When BaTi₂Sb₂S [P4/mmm, No. 123] (uniaxial strain ε = +1.6% along [001]) is calculated with PBEsol, the net magnetic moment is 0.26 μB per atom. We ran PBE on CaTiMoO₆ (calcium titanium molybdenum oxide) [P312, No. 149] and found that its computed band gap is 2.68 eV. We ran vdW-DF-C09 on Mg₇Li intermetallic [P6̄m2, No. 187] ((0001)-plane biaxial strain: -1.5%) and found that its volume is 21.5 Å³ per atom. When HfTaN₂ (hafnium tantalum nitride) [P6̄m2, No. 187] (P = 8 GPa) is calculated with LDA, the volume is 10.4 Å³ per atom. When orthorhombic NiGe [Pnma, No. 62] is calculated with PBE, the density of states within about 0.2 eV of the Fermi level is 0.300 states/eV per atom. When Ag2CuAl9 [P4/mmm] (+0.8% biaxial strain in the (001) plane) is calculated with PET-OMat-S (machine-learned potential), the energy relative to the unstrained cell is 0.568 meV/atom and the mean in-plane stress, positive in tension is 0.700 GPa. When CuGaOSe [R3m, No. 160] (P = 1.5 GPa) is calculated with WC, the volume is 16.1 Å³ per atom. We ran WC on SnBiF (tin bismuth fluoride) [P6̄m2, No. 187] and found that its lowest optical phonon at the zone centre (negative if imaginary) is -77.48 cm⁻¹.